DFT results

## SiO2(101) (α-cristobalite, single SiOH: 4.9 nm⁻²), Cl atom (in Cl2Zr; bonded to Zr; one of 2 alike) of the adsorbed product of the step O-H* + O-ZrCl3* → (O)2ZrCl2* + HCl (earlier: ZrCl4 binds at O-H and loses Cl as HCl), 0.61 nm⁻² coverage
PBEsol ΔSCF on r2SCAN+rVV10 geometries results
remark: its lab check passed, but had no case like this; the product may have lower forms
BE(Cl 2p3/2) relative to E_vac of the surface prior to adsorption (single-line experimental calibration): 204.98 eV

## bare monoclinic HfO2(-111), Cl atom (in CH3Cl2Si; bonded to Si, and to Hf of the surface; one of 2 alike) of reacted SiMeCl3 (split into CH3Cl2Si (on Hf and O) and Cl (on Hf)), coverage 0.76 per nm²
PBEsol ΔSCF on r2SCAN+rVV10 geometries results
remark: its lab check passed, but had no case like this; other products may be lower
BE(Cl 2p3/2) relative to E_vac of the surface prior to adsorption (single-line experimental calibration): 205.53 eV